DFT results

DFT (PBEsol) gives La2Rh6BC in Fm-3m (on the lattice of Sm2Rh6BC) a mean density of states in a window of roughly ±0.2 eV centred on E<sub>F</sub> of 0.493 states/eV per atom.

optB88-vdW gives VTiCN in I41md a mean density of states in a window of roughly ±0.2 eV centred on E<sub>F</sub> of 0.516 states/eV per atom.

DFT (PBEsol) gives YSm₂Zn in No. 99 (constrained to the MgSm₂Y lattice) a mean density of states in a window of roughly ±0.2 eV centred on E<sub>F</sub> of 4.521 states/eV per atom, a ⟨v<sub>F</sub>⟩ of 0.620 10⁵ m/s, a spin polarization near the Fermi level of 78.96 % and a largest local magnetic moment (spin contribution) of 6.161 Bohr magnetons.

vdW-DF2 gives Mo<sub>4</sub>WTa in Cmmm a mean density of states in a window of roughly ±0.2 eV centred on E<sub>F</sub> of 0.515 states/eV per atom.